| crystal | symmetry | case | theory | remark | formation energy per atom [eV/atom] |
|---|---|---|---|---|---|
| Ge2Si | I4/mmm | MoSi2-type starting geometry | HSE06 | doubtful: it includes the strain energy of another functional's geometry | 0.56 |
| Zr2Ru3CoSi2Ge | Amm2 | - | SCAN | doubtful: it includes the strain energy of another functional's geometry | -0.65 |
| PdGeSi | P4/nmm | - | r²SCAN | - | -0.08 |
| Mg2Zn3Se3Te2 | Cm | - | PET-OMAD-S+D3(BJ) (machine-learned potential) | - | -0.67 |
| In7P2As3Sb2 | R3m | - | SCAN+rVV10 | doubtful: it includes the strain energy of another functional's geometry | -0.22 |
| SnSc2Se2Te2 | P1 | - | revTPSS | doubtful: it includes the strain energy of another functional's geometry | -1.07 |
| Ag2B2S3Se | P1 | P1 order with 40% unlike pairs | r²SCAN | - | -0.28 |
| MnRh2In4 | P4/mmm | - | vdW-DF2 | doubtful: it includes the strain energy of another functional's geometry | 0.04 |